First-principles data

formula  space group  theory  high-frequency dielectric constant ε∞ (r2SCAN)
CdGeN2  I-42d  r²SCAN  6.32
Hf3 O8 Ti1  #121  r²SCAN  5.00
BeAl2GeN4  Pmn21  r²SCAN  4.54
LiAuGe2Cl6  Pa-3  r²SCAN  3.45
Mg2ZnF6  Cmmm  r²SCAN  2.10
Cl8 K6 Mg1  #64  r²SCAN  2.32
As2 Ga2 Se1 Si2 Te1  #156  r²SCAN  9.07
B2 Mo3 S9  #189  r²SCAN  9.29
CsSc2TaO6  R-3  r²SCAN  3.17
O3 Pb1 Te1  #76  r²SCAN  4.85
AgTaO3  R-3  r²SCAN  4.63
Al1 La1 Li2 Se4  #121  r²SCAN  6.17
half-Heusler TaFeSb  -  r²SCAN  19.40
Ba1 Ga1 O5 Sc1 Sr1  #5  r²SCAN  3.80
Cd1 Rh2 Se4  #227  r²SCAN  14.08
BaSr3Sc2Ga2O10  P21  r²SCAN  3.73